Calculated properties

r²SCAN+rVV10 on rev-vdW-DF2 geometries gives an ordered monolayer of the thiol C6H6S (R-SH → RS* + ½ H2, R = phenyl) on bare Rh(111) substrate (3.22 molecules/nm², 1 per cell) (remark: this kind of calculation missed its lab check; such changes were mostly too negative) a work function shift ΔΦ on coating of -1.55 eV.
G0W0@ωB97X-D3(BJ)//ωB97X-D3(BJ) gives gaseous WO2(NMe2)2 (name: bis(dimethylamido)dioxotungsten) (remark: not checked against measurements) a binding energy of occupied level 1, counted from the highest, with levels of like energy grouped of 8.7 eV, a binding energy of occupied level 2, counted from the highest, with levels of like energy grouped of 9.8 eV, a binding energy of occupied level 3, counted from the highest, with levels of like energy grouped of 10.5 eV, a binding energy of occupied level 4, counted from the highest, with levels of like energy grouped of 11.0 eV, a binding energy of occupied level 5, counted from the highest, with levels of like energy grouped of 12.0 eV and a binding energy of occupied level 6, counted from the highest, with levels of like energy grouped of 12.3 eV.
DD-PBE0 on HSE06 geometries predicts that a Be–Fe defect pair (Be_Ga–Fe_Ga) in wurtzite gallium nitride (charge -1, spin 5/2, about C1 symmetry, nucleus: Ga with 4 N at 1.93 to 1.96 Å, 3.22 Å from the atom with the most spin) has a ⁶⁹Ga quadrupole coupling constant of -3.12 MHz and a Voronoi spin population of the atom of 0.010 electrons.
r²SCAN on HSE06 geometries gives an Al–F defect pair (Al_Ge–F_O) in α-quartz germania (charge -1, spin 1/2, about C1 symmetry, nucleus: Ge with 3 O at 1.79 Å, with the most spin) (remark: this charge is never the stable one; the isotropic part lacks core polarization) a ⁷³Ge Fermi contact hyperfine interaction of -824 MHz and an anisotropic ⁷³Ge hyperfine coupling constant b (A∥ = a + 2b) of -16.0 MHz.
rev-vdW-DF2 gives solid Al(hmds)2(C7H13N)H (C7H13N has SMILES C1CN2CCC1CC2) (molecular crystal, space group P-1, 2 formula units per primitive cell, hypothetical packing copied from the Ga analogue) (remark: this method missed its lab check on differences between like compounds) a change in zero-point vibrational energy (ZPVE) upon sublimation of -0.9 kJ mol⁻¹.
HSE06 hybrid DFT gives Ga replacing one Sn atom in isolated 1L puckered SnSe (remark: such sites, shapes and spins missed their lab check) a spin magnetic moment per supercell, charge state -1 of 0.0 μ_B, a d_min(Ga–Se) in charge state -1 of 2.77 Å and a Bader charge of the Ga atom in charge state -1 of 0.55 e.
RPBE//r²SCAN+rVV10 gives the reaction BH3(g) + H* → BH2* + H2(g) (exchange with a surface group; the two bonds swap partners) at a surface Si atom on H-covered Si(001)-2×1, with one C atom just under the site (2.36 nm² cell) (remark: not checked against measurements; a barrierless path may exist; a higher saddle may lie on the way; the saddle covers only a later part of the step; the saddle covers only part of the step; the saddle may be that of another motion) a reverse barrier from the adsorbed products of 0.17 eV.
r²SCAN+rVV10 on r²SCAN geometries predicts that (001) cleavage with Mn replacing Mo atoms at the fracture plane in molybdenum disilicide (MoSi2) (I4/mmm, no. 139) (C11b-type structure, Mn coverage 2.44 nm⁻² (1 per 4 in-plane primitive cells), neutral supercell, cut across a 1.33 Å interplanar gap, both faces Si-terminated) (remark: not checked against measurements) has a segregation energy per Mn atom from the bulk to the relaxed fracture surface (negative for an embrittler) of -0.62 eV, a relative shift of the relaxed separation work from the pure-crystal value of -4.5 % and a relaxed cleavage energy (sum over both faces) of 5.23 J/m2.
LAK on r²SCAN geometries predicts that an In atom (with a share of the trapped electrons; neighbours O at 2.22, 2.26, 2.28 and 2.49 Å; nearest metal Ga at 2.80 Å; 2.67 Å from the defect) at interstitial H (charge -1; as a hydroxyl; nearest metals Ga at 2.5 Å, In at 2.7 Å, In at 2.8 Å, In at 3.0 Å and In at 3.1 Å) in a-InGaO (In:Ga = 2:1) (remark: such values missed their lab check, which had only other elements; a learned potential made the glass; it may ionize in a larger cell; metals trap two of the electrons, and in HSE06 such forms are almost never as stable as charge +1; includes a lasting rearrangement of the glass) has a ¹¹⁵In C_Q of 377 MHz and an asymmetry η_Q of the quadrupole coupling tensor of 0.68.
rev-vdW-DF2 gives an ordered monolayer of the thiol C12H23F3S (R-SH → RS* + H*, R = 12,12,12-trifluorododecyl, H* on a surface anion) on bare rutile SnO2(110) (2.33 molecules per nm², 1 per cell) (remark: this kind of calculation missed its lab check; sensitive to the slab's thickness) a ML thickness (top atom of uncoated substrate to top atom of film, leaving out H) of 8.8 Å.
PBE0-D3(BJ) on r²SCAN+rVV10 geometries gives the reaction Si-H + CH3OH → Si-OCH3 + H2 of one molecule with one Si-H bond in hydrogenated amorphous silicon-carbon alloy (a-SiC:H) with 42 at.% H (model composition Si40C44H60) (typical bond, 1.48 Å, Si bonded to 1 H, 1 C, 2 Si, leaving H bonded to 1 Si) (remark: not checked against measurements; the glass is a bond-switching model) an initial-state energy (molecule next to the bond) referenced to the free gas and the bare glass of 0.06 eV.
rev-vdW-DF2 predicts that SiH2I2 adsorbed on Co/Si-terminated CoSi(100) precovered with 0.6 iPr-dad per nm² (1.56 nm² cell, iPr-dad: 1,4-diisopropyl-1,4-diazabutadiene) (remark: an adsorbed state may be short-lived; it may split as it lands) has a nearest-neighbour I_ads–Co_surf distance of 2.58 Å, a nearest-neighbour Si_ads–Co_surf distance of 2.18 Å, a nearest-neighbour H_ads–Co_surf distance of 1.54 Å, a longest intra-adsorbate I-Si bond length of 2.70 Å and a longest intra-adsorbate Si-H bond length of 1.87 Å.